DFT results

crystal & symmetry & functional & remark & result \\
\hline
LiICl$_6$ & C2/m & DFT-HSE06 & - & theoretical E$_g$^dir 3.07 eV; theoretical band-gap energy (incl. SOC) 2.58 eV; theoretical lowest direct energy gap with spin–orbit effects 2.76 eV \\
AlCrWO$_6$ & P$\bar{3}$1c & DFT-HSE06 & - & theoretical E$_g$^dir 3.56 eV; theoretical band-gap energy (incl. SOC) 3.41 eV \\
Rb$_2$CrNpS$_4$ & P2/m & DFT-HSE06 & - & theoretical E$_g$^dir 0.68 eV \\
BaCuCl$_3$ & P2$_1$/c & r²SCAN+rVV10 & - & theoretical E$_g$^dir 3.06 eV \\
C16H12F3NO3 & P-1 & DFT-HSE06 & - & theoretical E$_g$^dir 2.93 eV; theoretical band-gap energy (incl. SOC) 2.93 eV \\
K$_2$CaUSe$_4$ & P2/m & r²SCAN+rVV10 & - & theoretical E$_g$^dir 0.69 eV \\
C$_5$H$_5$CuIN$_3$O$_2$ & P2$_1$/c & DFT-HSE06 & - & theoretical E$_g$^dir 1.29 eV; theoretical band-gap energy (incl. SOC) 1.20 eV; theoretical lowest direct energy gap with spin–orbit effects 1.20 eV \\
Ba2TaVS6 & C2/m & DFT-r2SCAN & - & theoretical E$_g$^dir 0.26 eV; theoretical band-gap energy (incl. SOC) 0.20 eV \\
KSmSe$_2$ & R$\bar{3}$m & DFT-HSE06 & 4f levels left out & theoretical E$_g$^dir 3.37 eV \\
Nb$_3$IBr$_7$ & P3m1 & DFT-HSE06 & - & theoretical E$_g$^dir 1.22 eV \\
Na$_3$YSc$_2$Se$_6$ & C2/m & DFT-HSE06 & - & theoretical E$_g$^dir 2.97 eV; theoretical band-gap energy (incl. SOC) 2.22 eV; theoretical lowest direct energy gap with spin–orbit effects 2.93 eV \\
BaHg(SeO$_4$)$_2$ & R$\bar{3}$ & DFT-HSE06 & - & theoretical E$_g$^dir 4.38 eV; theoretical band-gap energy (incl. SOC) 3.92 eV; theoretical lowest direct energy gap with spin–orbit effects 4.32 eV \\
PtF$_4$ & P2$_1$2$_1$2$_1$ & DFT-HSE06 & - & theoretical E$_g$^dir 3.16 eV; theoretical band-gap energy (incl. SOC) 3.02 eV; theoretical lowest direct energy gap with spin–orbit effects 3.02 eV \\
In$_2$NpO$_6$ & P4$_2$/mnm & DFT-HSE06 & - & theoretical E$_g$^dir 3.36 eV \\
C11H12N4O8Zn2 & P-1 & DFT-HSE06 & - & theoretical E$_g$^dir 3.24 eV; theoretical band-gap energy (incl. SOC) 3.23 eV \\
C$_4$H$_{12}$N$_6$O$_4$S$_2$ & C2/c & DFT-HSE06 & - & theoretical E$_g$^dir 3.17 eV; theoretical band-gap energy (incl. SOC) 3.01 eV \\
MnTi$_2$Se$_2$S$_2$ & C2/m & DFT-HSE06 & - & theoretical E$_g$^dir 0.63 eV \\
Li$_4$RuIrO$_6$ & C2 & DFT-HSE06 & - & theoretical E$_g$^dir 1.14 eV \\
K$_3$SnIrCl$_8$ & Pmn2$_1$ & DFT-HSE06 & - & theoretical E$_g$^dir 3.07 eV; theoretical band-gap energy (incl. SOC) 2.91 eV; theoretical lowest direct energy gap with spin–orbit effects 2.91 eV \\
Ca$_2$CdAsP & Cmc2$_1$ & r²SCAN+rVV10 & - & theoretical E$_g$^dir 1.55 eV \\
Rb$_4$AgF$_5$ & I4 & DFT-HSE06 & - & theoretical E$_g$^dir 4.75 eV; theoretical band-gap energy (incl. SOC) 4.70 eV \\
RbHgF$_4$ & C2/c & DFT-HSE06 & - & theoretical E$_g$^dir 2.32 eV; theoretical band-gap energy (incl. SOC) 2.28 eV \\
C$_{14}$H$_{13}$N$_3$ & P$\bar{1}$ & DFT-HSE06 & - & theoretical E$_g$^dir 3.26 eV; theoretical band-gap energy (incl. SOC) 3.25 eV \\
Rb2WBr4Cl2 & C2/m, no. 12 & DFT-HSE06 & - & theoretical E$_g$^dir 1.30 eV \\